DFT results

With rev-vdW-DF2, we obtain for trigonal Hf$_3$S$_5$Te [P31m, #157] (remark: without LO-TO splitting) a top zone-centre optical mode of 312 cm-1. With HSE06, we obtain for cubic LaLi$_5$ [F-43m, #216] (remark: without LO-TO splitting) a top zone-centre optical mode of 413 cm-1. With PET-MAD-S 1.6 (machine-learned potential), we obtain for calcium silicofluoride (CaSiF6) [R-3, #148] (remark: without LO-TO splitting) a top zone-centre optical mode of 706 cm-1. Calculations on orthorhombic Ta$_6$CrMo$_5$ [Immm, #71] with MACE-MPA-0 (machine-learned potential) (remark: without LO-TO splitting) yield a top zone-centre optical mode of 239 cm-1. Calculations on trigonal Ga$_3$BN$_2$P$_2$ [P3m1, #156] with SevenNet-l3i5 (machine-learned potential) (remark: without LO-TO splitting) yield a top zone-centre optical mode of 922 cm-1. With PET-OMat-S (machine-learned potential), we obtain for tetragonal AgGa$_5$ [I4/mcm, #140] (remark: without LO-TO splitting) a top zone-centre optical mode of 190 cm-1. With PET-OMat-S (machine-learned potential), we obtain for hexagonal HfNiGe [P-62m, #189] (remark: without LO-TO splitting) a top zone-centre optical mode of 253 cm-1. With PET-OMat-S (machine-learned potential), we obtain for orthorhombic PdCuAuIn [Pmmm, #47] (remark: without LO-TO splitting) a top zone-centre optical mode of 178 cm-1. With rVV10, we obtain for triclinic C$_{14}$H$_{30}$Cl$_2$N$_4$O$_8$ [P1, #1] (at 4 GPa) (remark: without LO-TO splitting) a top zone-centre optical mode of 3388 cm-1. With MACE-MPA-0 (machine-learned potential), we obtain for Mn5Os [Amm2] (remark: without LO-TO splitting) a top zone-centre optical mode of 235 cm-1. Calculations on tetragonal VNi$_7$ [I4/mmm, #139] with SevenNet-l3i5 (machine-learned potential) (remark: without LO-TO splitting) yield a top zone-centre optical mode of 287 cm-1. Calculations on monoclinic InSeS [C2/m, #12] with LDA (remark: without LO-TO splitting) yield a top zone-centre optical mode of 321 cm-1.